Relaxed structures from a DFT study of atomic O adsorbed on Rh(211) precovered with 9.4 CO per nm²

They can include metastable forms and reference structures, such as a clean host or a free molecule. Learned potentials proposed many of the starting structures, and made any amorphous part.

A slab (C10O11Rh72), relaxed in rev-vdW-DF2 with the first 36 atoms held:
93
Lattice="10.4379 0 0 -2.0876 10.227 0 0 0 25" pbc="T T F"
Rh 9.394 0.852 6
Rh 7.307 2.557 6
Rh 5.219 4.261 6
Rh 3.131 5.966 6
Rh 1.044 7.67 6
Rh -1.044 9.375 6
Rh 3.479 0 6.778
Rh 1.392 1.704 6.778
Rh -0.696 3.409 6.778
Rh 7.654 5.114 6.778
Rh 5.567 6.818 6.778
Rh 3.479 8.523 6.778
Rh 5.915 0.852 7.556
Rh 3.827 2.557 7.556
Rh 1.74 4.261 7.556
Rh -0.348 5.966 7.556
Rh 8.002 7.67 7.556
Rh 5.915 9.375 7.556
Rh 0 0 8.334
Rh 8.35 1.704 8.334
Rh 6.263 3.409 8.334
Rh 4.175 5.114 8.334
Rh 2.088 6.818 8.334
Rh 0 8.523 8.334
Rh 2.436 0.852 9.112
Rh 0.348 2.557 9.112
Rh 8.698 4.261 9.112
Rh 6.611 5.966 9.112
Rh 4.523 7.67 9.112
Rh 2.436 9.375 9.112
Rh 6.959 0 9.89
Rh 4.871 1.704 9.89
Rh 2.783 3.409 9.89
Rh 0.696 5.114 9.89
Rh -1.392 6.818 9.89
Rh 6.959 8.523 9.89
Rh 9.385 0.841 10.649
Rh 3.128 5.958 10.634
Rh 1.037 7.673 10.635
Rh -1.049 9.364 10.648
Rh 7.303 2.551 10.654
Rh 5.216 4.255 10.654
Rh 3.478 0.007 11.376
Rh 1.374 1.675 11.422
Rh 9.729 3.395 11.411
Rh 7.641 5.102 11.42
Rh 5.56 6.804 11.416
Rh 3.462 8.509 11.41
Rh 5.921 0.85 12.209
Rh 3.83 2.564 12.213
Rh 1.742 4.267 12.193
Rh -0.348 5.958 12.189
Rh 8.005 7.667 12.21
Rh 5.925 9.377 12.208
Rh 2.076 6.801 12.948
Rh 6.237 3.372 13.045
Rh -0.007 8.49 13.033
Rh 0.004 0 13.126
Rh 8.344 1.672 13.078
Rh 4.127 5.089 13.072
Rh 2.436 0.857 13.74
Rh 0.364 2.559 13.74
Rh 4.471 7.666 13.737
Rh 2.454 9.334 13.748
Rh 8.682 4.235 13.819
Rh 6.557 5.932 13.822
Rh -1.374 6.786 14.53
Rh 4.881 1.683 14.574
Rh 2.734 3.374 14.588
Rh 0.745 5.178 14.556
Rh 6.94 8.483 14.638
Rh 4.813 10.19 14.59
O 0.73 9.362 14.671
C 9.114 2.494 14.889
C 6.915 4.236 14.914
C 4.636 5.983 14.869
C 8.308 9.908 15.113
C 0.175 6.638 15.843
C 3.498 2.131 16
O 8.968 2.201 16.027
O 6.669 3.961 16.036
O 4.399 5.782 16.011
C 7.777 7.191 16.029
C 5.532 8.981 16.046
O 0.458 0.05 16.103
C 6.077 1.071 16.095
C 1.746 4.323 16.098
O 0.541 7.173 16.81
O 3.239 1.768 17.077
O 7.613 6.878 17.138
O 5.261 8.684 17.14
O 6.209 1.224 17.239
O 1.704 4.331 17.261

A slab (C10O11Rh72), relaxed in rev-vdW-DF2 with the first 36 atoms held:
93
Lattice="10.4379 0 0 -2.0876 10.227 0 0 0 25" pbc="T T F"
Rh 9.394 0.852 6
Rh 7.307 2.557 6
Rh 5.219 4.261 6
Rh 3.131 5.966 6
Rh 1.044 7.67 6
Rh -1.044 9.375 6
Rh 3.479 0 6.778
Rh 1.392 1.704 6.778
Rh -0.696 3.409 6.778
Rh 7.654 5.114 6.778
Rh 5.567 6.818 6.778
Rh 3.479 8.523 6.778
Rh 5.915 0.852 7.556
Rh 3.827 2.557 7.556
Rh 1.74 4.261 7.556
Rh -0.348 5.966 7.556
Rh 8.002 7.67 7.556
Rh 5.915 9.375 7.556
Rh 0 0 8.334
Rh 8.35 1.704 8.334
Rh 6.263 3.409 8.334
Rh 4.175 5.114 8.334
Rh 2.088 6.818 8.334
Rh 0 8.523 8.334
Rh 2.436 0.852 9.112
Rh 0.348 2.557 9.112
Rh 8.698 4.261 9.112
Rh 6.611 5.966 9.112
Rh 4.523 7.67 9.112
Rh 2.436 9.375 9.112
Rh 6.959 0 9.89
Rh 4.871 1.704 9.89
Rh 2.783 3.409 9.89
Rh 0.696 5.114 9.89
Rh -1.392 6.818 9.89
Rh 6.959 8.523 9.89
Rh 9.391 0.849 10.647
Rh 7.308 2.555 10.631
Rh 3.128 5.961 10.647
Rh 1.045 7.667 10.643
Rh 5.217 4.26 10.653
Rh -1.046 9.372 10.656
Rh 1.394 1.706 11.379
Rh 9.722 3.396 11.441
Rh 7.643 5.102 11.421
Rh 5.564 6.803 11.426
Rh 3.466 8.499 11.426
Rh 1.382 10.214 11.439
Rh 5.903 0.838 12.198
Rh 3.832 2.55 12.211
Rh 1.735 4.257 12.205
Rh -0.357 5.962 12.205
Rh 8.011 7.685 12.202
Rh 5.905 9.363 12.195
Rh 8.316 1.704 12.969
Rh 6.258 3.387 12.973
Rh 2.063 6.78 12.964
Rh 8.314 10.21 13.043
Rh 4.163 5.086 13.077
Rh -0.005 8.474 13.092
Rh 0.33 2.568 13.729
Rh 6.609 5.934 13.742
Rh 2.416 0.839 13.791
Rh 8.647 4.186 13.858
Rh 4.484 7.635 13.857
Rh 2.436 9.319 13.861
Rh 6.956 8.531 14.544
Rh 7.033 0.076 14.573
Rh 4.916 1.731 14.56
Rh 2.766 3.422 14.556
Rh 0.715 5.144 14.585
Rh 9.024 6.774 14.571
O 0.6 0.903 14.695
C 4.897 5.855 14.891
C 0.663 9.286 14.912
C 3.314 8.273 15.379
C 8.279 3.827 15.639
C 6.49 9.997 15.87
C 3.574 2.231 15.994
O 4.829 5.52 16.026
C 7.756 7.433 16.031
O 0.355 9.136 16.043
C 6.138 1.185 16.056
C 1.977 4.516 16.065
C -0.134 6.248 16.065
O 3.144 8.058 16.515
O 8.09 3.641 16.757
O 9.015 0.221 16.85
O 3.313 1.913 17.086
O 6.265 1.312 17.206
O 2.154 4.676 17.203
O -0.026 6.445 17.206
O 7.531 7.21 17.154

A slab (C10O11Rh72), relaxed in rev-vdW-DF2 with the first 36 atoms held:
93
Lattice="10.4379 0 0 -2.0876 10.227 0 0 0 25" pbc="T T F"
Rh 9.394 0.852 6
Rh 7.307 2.557 6
Rh 5.219 4.261 6
Rh 3.131 5.966 6
Rh 1.044 7.67 6
Rh -1.044 9.375 6
Rh 3.479 0 6.778
Rh 1.392 1.704 6.778
Rh -0.696 3.409 6.778
Rh 7.654 5.114 6.778
Rh 5.567 6.818 6.778
Rh 3.479 8.523 6.778
Rh 5.915 0.852 7.556
Rh 3.827 2.557 7.556
Rh 1.74 4.261 7.556
Rh -0.348 5.966 7.556
Rh 8.002 7.67 7.556
Rh 5.915 9.375 7.556
Rh 0 0 8.334
Rh 8.35 1.704 8.334
Rh 6.263 3.409 8.334
Rh 4.175 5.114 8.334
Rh 2.088 6.818 8.334
Rh 0 8.523 8.334
Rh 2.436 0.852 9.112
Rh 0.348 2.557 9.112
Rh 8.698 4.261 9.112
Rh 6.611 5.966 9.112
Rh 4.523 7.67 9.112
Rh 2.436 9.375 9.112
Rh 6.959 0 9.89
Rh 4.871 1.704 9.89
Rh 2.783 3.409 9.89
Rh 0.696 5.114 9.89
Rh -1.392 6.818 9.89
Rh 6.959 8.523 9.89
Rh 9.385 0.841 10.649
Rh 3.128 5.957 10.634
Rh 1.037 7.673 10.635
Rh -1.049 9.363 10.648
Rh 7.303 2.551 10.654
Rh 5.215 4.255 10.654
Rh 3.478 0.007 11.376
Rh 1.374 1.674 11.421
Rh 9.729 3.394 11.411
Rh 7.641 5.102 11.42
Rh 5.56 6.803 11.416
Rh 3.462 8.509 11.409
Rh 5.921 0.85 12.209
Rh 3.83 2.564 12.213
Rh 1.741 4.267 12.192
Rh -0.348 5.958 12.188
Rh 8.005 7.667 12.21
Rh 5.925 9.377 12.208
Rh 2.076 6.8 12.948
Rh 6.237 3.371 13.045
Rh -0.007 8.489 13.033
Rh 0.004 0 13.126
Rh 8.344 1.671 13.077
Rh 4.126 5.088 13.072
Rh 2.436 0.856 13.74
Rh 0.364 2.558 13.74
Rh 4.471 7.665 13.737
Rh 2.454 9.334 13.748
Rh 8.682 4.234 13.819
Rh 6.557 5.932 13.822
Rh -1.375 6.785 14.529
Rh 4.881 1.683 14.574
Rh 2.733 3.373 14.589
Rh 0.744 5.178 14.554
Rh 6.939 8.482 14.638
Rh 4.813 10.189 14.59
O 0.731 9.361 14.671
C 9.113 2.491 14.888
C 6.911 4.231 14.91
C 4.636 5.982 14.869
C 8.309 9.906 15.113
C 0.172 6.635 15.843
C 3.502 2.135 16.002
O 8.968 2.199 16.026
O 6.665 3.955 16.033
O 4.399 5.781 16.011
C 7.771 7.184 16.025
C 5.537 8.986 16.049
O 0.459 0.047 16.103
C 6.078 1.071 16.095
C 1.731 4.31 16.097
O 0.537 7.168 16.813
O 3.245 1.773 17.081
O 7.604 6.865 17.133
O 5.27 8.693 17.145
O 6.211 1.225 17.239
O 1.678 4.309 17.26

A slab (C10O11Rh72), relaxed in rev-vdW-DF2 with the first 36 atoms held:
93
Lattice="10.4379 0 0 -2.0876 10.227 0 0 0 25" pbc="T T F"
Rh 9.394 0.852 6
Rh 7.307 2.557 6
Rh 5.219 4.261 6
Rh 3.131 5.966 6
Rh 1.044 7.67 6
Rh -1.044 9.375 6
Rh 3.479 0 6.778
Rh 1.392 1.704 6.778
Rh -0.696 3.409 6.778
Rh 7.654 5.114 6.778
Rh 5.567 6.818 6.778
Rh 3.479 8.523 6.778
Rh 5.915 0.852 7.556
Rh 3.827 2.557 7.556
Rh 1.74 4.261 7.556
Rh -0.348 5.966 7.556
Rh 8.002 7.67 7.556
Rh 5.915 9.375 7.556
Rh 0 0 8.334
Rh 8.35 1.704 8.334
Rh 6.263 3.409 8.334
Rh 4.175 5.114 8.334
Rh 2.088 6.818 8.334
Rh 0 8.523 8.334
Rh 2.436 0.852 9.112
Rh 0.348 2.557 9.112
Rh 8.698 4.261 9.112
Rh 6.611 5.966 9.112
Rh 4.523 7.67 9.112
Rh 2.436 9.375 9.112
Rh 6.959 0 9.89
Rh 4.871 1.704 9.89
Rh 2.783 3.409 9.89
Rh 0.696 5.114 9.89
Rh -1.392 6.818 9.89
Rh 6.959 8.523 9.89
Rh 9.388 0.853 10.64
Rh 7.31 2.561 10.642
Rh 5.222 4.259 10.634
Rh -1.049 9.369 10.647
Rh 3.122 5.959 10.652
Rh 1.044 7.669 10.662
Rh 1.377 1.693 11.423
Rh 9.728 3.409 11.433
Rh 7.658 5.099 11.438
Rh 5.56 6.802 11.434
Rh 3.472 8.521 11.386
Rh 1.382 10.213 11.437
Rh 5.905 0.845 12.203
Rh 3.824 2.548 12.195
Rh 1.735 4.26 12.198
Rh -0.353 5.968 12.221
Rh 8.011 7.665 12.207
Rh 5.907 9.361 12.197
Rh 8.356 1.699 12.962
Rh 6.253 3.399 12.973
Rh 4.181 5.071 12.966
Rh 8.319 10.222 12.974
Rh 2.074 6.773 13.058
Rh -0.049 8.51 13.101
Rh 2.397 0.848 13.845
Rh 0.335 2.511 13.776
Rh 6.566 5.931 13.78
Rh 4.536 7.645 13.831
Rh 2.442 9.353 13.786
Rh 8.636 4.185 13.858
Rh 7.029 0.065 14.536
Rh 4.905 1.758 14.543
Rh 2.853 3.494 14.583
Rh 0.682 5.093 14.561
Rh 9.022 6.791 14.603
Rh 7.019 8.601 14.565
O 2.765 7.615 14.719
C 0.598 9.367 14.921
C 1.24 1.624 15.349
C 5.485 6.551 15.328
C 8.179 3.637 15.571
C 4.389 3.119 15.916
C 2.221 4.895 15.899
C 6.433 10.096 15.862
C 5.794 0.672 16.016
C -0.341 5.943 16.096
C 8.182 7.925 16.081
O 0.503 9.042 16.053
O 1.071 1.492 16.501
O 5.304 6.388 16.472
O 7.909 3.326 16.644
O 8.871 0.349 16.864
O 2.533 5.389 16.904
O 4.747 3.5 16.957
O 5.615 0.445 17.147
O 8.252 8.055 17.235
O -0.353 5.849 17.257

A slab (C10O11Rh72), relaxed in rev-vdW-DF2 with the first 36 atoms held:
93
Lattice="10.4379 0 0 -2.0876 10.227 0 0 0 25" pbc="T T F"
Rh 9.394 0.852 6
Rh 7.307 2.557 6
Rh 5.219 4.261 6
Rh 3.131 5.966 6
Rh 1.044 7.67 6
Rh -1.044 9.375 6
Rh 3.479 0 6.778
Rh 1.392 1.704 6.778
Rh -0.696 3.409 6.778
Rh 7.654 5.114 6.778
Rh 5.567 6.818 6.778
Rh 3.479 8.523 6.778
Rh 5.915 0.852 7.556
Rh 3.827 2.557 7.556
Rh 1.74 4.261 7.556
Rh -0.348 5.966 7.556
Rh 8.002 7.67 7.556
Rh 5.915 9.375 7.556
Rh 0 0 8.334
Rh 8.35 1.704 8.334
Rh 6.263 3.409 8.334
Rh 4.175 5.114 8.334
Rh 2.088 6.818 8.334
Rh 0 8.523 8.334
Rh 2.436 0.852 9.112
Rh 0.348 2.557 9.112
Rh 8.698 4.261 9.112
Rh 6.611 5.966 9.112
Rh 4.523 7.67 9.112
Rh 2.436 9.375 9.112
Rh 6.959 0 9.89
Rh 4.871 1.704 9.89
Rh 2.783 3.409 9.89
Rh 0.696 5.114 9.89
Rh -1.392 6.818 9.89
Rh 6.959 8.523 9.89
Rh 9.385 0.843 10.641
Rh 7.303 2.551 10.648
Rh 3.126 5.956 10.639
Rh 1.035 7.673 10.64
Rh 5.219 4.255 10.659
Rh -1.051 9.368 10.652
Rh 3.475 0.009 11.377
Rh 1.377 1.68 11.431
Rh 9.728 3.395 11.415
Rh 7.643 5.103 11.425
Rh 5.561 6.803 11.418
Rh 3.461 8.508 11.413
Rh 5.913 0.85 12.203
Rh 3.831 2.567 12.218
Rh 1.741 4.263 12.199
Rh -0.35 5.963 12.194
Rh 8.007 7.667 12.213
Rh 5.926 9.371 12.2
Rh 8.345 1.677 12.97
Rh 2.078 6.804 12.96
Rh -0.012 8.503 13.041
Rh 10.424 0.03 13.134
Rh 6.256 3.367 13.059
Rh 4.133 5.09 13.079
Rh 2.428 0.871 13.74
Rh 4.479 7.674 13.737
Rh 2.451 9.346 13.747
Rh 0.325 2.565 13.765
Rh 8.692 4.213 13.844
Rh 6.578 5.929 13.815
Rh -1.365 6.805 14.542
Rh 4.889 1.69 14.576
Rh 2.745 3.384 14.595
Rh 0.764 5.196 14.571
Rh 6.945 8.494 14.633
Rh 4.84 10.222 14.567
O 0.722 9.388 14.677
C 6.958 4.212 14.933
C 4.684 5.987 14.867
C 8.228 10.011 15.115
C 9.567 3.089 15.302
C 0.198 6.685 15.836
C 3.55 2.186 16.023
O 4.465 5.804 16.016
C 7.817 7.259 16.049
C 5.497 8.972 16.012
O 0.318 0.187 16.122
C 6.162 1.125 16.069
O 6.681 3.969 16.055
C 1.892 4.449 16.1
O 9.413 2.817 16.429
O 0.571 7.232 16.794
O 3.313 1.855 17.116
O 5.203 8.661 17.096
O 6.333 1.308 17.203
O 7.666 6.972 17.168
O 1.92 4.535 17.259
